Simulation summary

With r²SCAN, we obtain for an O atom (bonded to 2 In, 1 Ga and 1 Zn at 1.93 to 2.22 Å) in amorphous InGaZnO4 of low density (5.24 g/cm³) (defect-free, quenched sample 5) (remark: such values missed their lab check; a learned potential made the glass) a C_Q(¹⁷O) of 2.89 MHz and a η (EFG) of 0.88.